Computed values

Ag5FCl4 (space group I4/mmm), +2.4% biaxial strain in the (001) plane / DFT-PBEsol / energy relative to the unstrained cell: 3.285 meV/atom / mean in-plane stress, positive in tension: 1.107 GPa
trigonal Li₂Ta₂SeTe₃ (space group P3m1, no. 156) / DFT-HSE06 / lattice constant a: 3.659 Å / lattice constant c: 14.54 Å / density: 8.246 g/cm³ / mean distance to the nearest neighbour: 2.737 Å / shortest distance from Ta to its first shell of neighbours: 2.643 Å / longest distance from Ta to its first shell of neighbours: 2.776 Å